Simulation summary

NaIn2I3 [Immm] was studied in DFT-r2SCAN, where its lowest optical-branch frequency at the BZ center (negative for an imaginary mode) equals 12.90 cm-1, its ⟨ε_∞⟩ equals 5.471 and its orientationally averaged refractive index in the long-wavelength limit equals 2.339.

Within r2SCAN+D3(BJ), SnCdNa₂Se₄ [I4̄] (remark: doubtful: it includes the strain energy of another functional's geometry) is found to have a formation energy of -0.87 eV per atom.

InAl₂GaAsBi₃ [Pm] (at p = 2 GPa) was studied in DFT-PBEsol (remark: without LO-TO splitting), where its maximum zone-center phonon frequency (no LO-TO splitting) equals 321 cm-1.

Within DFT-PBEsol, In₂STeSe [Cc] is found to have a max. Γ phonon freq. (computed cell) of 324.4 cm-1 and an alloy formation enthalpy from the Imm2 parent compounds In₂STe₂ and In₂SSe₂ of 2.316 meV atom⁻¹.

Al2C [P-3m1] was studied in r2SCAN+D3(BJ), where its lattice parameter a equals 3.064 angstrom, its c lattice constant equals 4.453 angstrom, its volumetric mass density equals 3.026 g/cc and its mean nearest-neighbour distance equals 2.049 angstrom.

KClF6 [R-3] was studied in HISS, where its calculated smallest valence-to-conduction band gap at the same k-point equals 4.946 eV.

Within SevenNet-l3i5 (machine-learned potential), Ag2GeSiS4 [Fmm2] (remark: without LO-TO splitting) is found to have a maximum zone-center phonon frequency (no LO-TO splitting) of 478 cm-1.

ordered Ga₀.₅Al₀.₅N [Cm] (+2.25% strain applied along the [100] axis) was studied in DFT-r2SCAN, where its lattice parameter a equals 11.80 angstrom, its b equals 3.133 angstrom, its c lattice constant equals 5.451 angstrom, its volumetric mass density equals 4.700 g/cc, its mean nearest-neighbour distance equals 1.907 angstrom and its shortest N–neighbor distance in the first coordination shell equals 1.892 angstrom.